Calculated properties

[r2SCAN] Si dangling bond (backed by two Si and one O) with added F near the interface of HfO2/SiO2 on Si(001) (model 2), interface 1 (SiO2 on the upper Si(001) face), 0.6 Å into the Si (remark: one site in one model; the site was built around H, so may be tight; a lower structure may be missing; not checked against measurements): binding energy (positive if bound) relative to interstitial F 6.6 Å into the Si (Fermi level at the VBM of Si) = 3.12 eV, binding energy (positive if bound) relative to interstitial F 6.6 Å into the Si (Fermi level at mid-gap of Si) = 3.49 eV, binding energy (positive if bound) relative to interstitial F 6.6 Å into the Si (Fermi level at the CBM of Si) = 3.61 eV